Simulation summary

| formula | case | functional | result |
|---|---|---|---|
| CH3NHCH* → CH3NHC* + H* on Rh(111) | - | rev-vdW-DF2 | C–H distance in the transition state, breaking bond 1.39 angstrom; ν‡ (magnitude of the imaginary frequency, fixed slab) 485 cm-1; q_Bader(ads) at the TS -0.06 e; zero-point vibrational energy correction to the forward reaction barrier -0.14 eV |
| *CH2CH(CH2)O + *O → *CH2CH(CH)O + *OH on Ir(111) | - | rev-vdW-DF2 | C–H distance in the transition state, breaking bond 1.39 angstrom; dTS(H-O), forming bond 1.23 angstrom; ν‡ (magnitude of the imaginary frequency, fixed slab) 1521 cm-1; q_Bader(ads) at the TS -1.09 e; zero-point vibrational energy correction to the forward reaction barrier -0.17 eV |
| *CH3C(C)CHC(CH)CH3 + *O → *CH3C(C)CHC(C)CH3 + *OH on Ru(0001) | - | rev-vdW-DF2 | C–H distance in the transition state, breaking bond 1.47 angstrom; dTS(H-O), forming bond 1.29 angstrom; ν‡ (magnitude of the imaginary frequency, fixed slab) 1583 cm-1; q_Bader(ads) at the TS -1.57 e; zero-point vibrational energy correction to the forward reaction barrier -0.13 eV |
| the reaction Mo(CH2CHCH2)Cp(CO)2* → Mo(cyclo[CCHCHCHCH])(CH2CHCH2)(CO)2* + H* on Mo(110) precovered with 11.4 H per nm² | 1.75 nm² cell | rev-vdW-DF2 | C–H distance in the transition state, breaking bond 1.55 angstrom; ν‡ (magnitude of the imaginary frequency, fixed slab) 749 cm-1; q_Bader(ads) at the TS -2.70 e; zero-point vibrational energy correction to the forward reaction barrier -0.17 eV |